Simulation summary

According to DFT (PBEsol), Pt6ZnAl in P4/mmm (on the lattice of Pt6ZnSn) has a calculated VBM–CBM gap of 0.00 eV. At the DFT (PBEsol) level, an isolated sheet of TiSe2 (titanium selenide) shows an electron work function of 5.34 eV.